Simulation summary

Calculations on a neutral hydrogen interstitial defect in NaHgBiF6 (space group P3) (27-atom cell, from the pure elements) with DFT-PBEsol yield an E_form of 0.60 eV.